DFT results

compound	case	method	remark	Arrhenius activation energy of desorption of the gaseous product (250 °C) [eV]	log10 of the rate constant of desorption of the gaseous product in s⁻¹ (250 °C)
model SiOCH: methylated a-SiO2, 2.8 Si-CH3 nm⁻², 1.4 OH nm⁻²	reaction OH* + PhCOOH → C7H5O2* + H2O (PhCOOH = benzoic acid), 1.45 nm² cell, gas at 10 Pa	transition-state theory on ωB97M-V//r2SCAN+rVV10	not checked against measurements; one patch of a glass that a learned potential made; the slab may have a lower form	0.35	11.2
amorphous Si3N4 with 4.3 NH2 and 4.3 NH per nm²	reaction Ru(tmm)(CO)3 → Ru(tmm)(CO)2* + CO (Ru(tmm)(CO)3 = tricarbonyl(trimethylenemethane)ruthenium) at a full inhibitor layer of HCOOH (bound by HCOOH + NH2* → CHO2* + NH3; 4.3 per nm²), 1.16 nm² cell, gas at 10 Pa	transition-state theory on ωB97M-V//r2SCAN+rVV10	not checked against measurements; its edge-sharing tetrahedra may be unusually reactive; one patch of a glass that a learned potential made; the slab has a lower form; with estimated vibrations	0.24	12.0
amorphous HfO2 surface bearing 6.7 OH groups per nm²	reaction [C2H5S]* + HfCl4 → Cl* + [C2H5S]HfCl3 at a full inhibitor layer of ethanethiol (bound by EtSH + OH* → C2H5S* + H2O; 3.3 per nm²), less one molecule per cell,, 1.19 nm² cell, gas at 10 Pa	transition-state theory on ωB97M-V//r2SCAN+rVV10	not checked against measurements; in the adsorbed product the ligand only bridges to the surface; one patch of a glass that a learned potential made; with estimated vibrations	1.73	3.3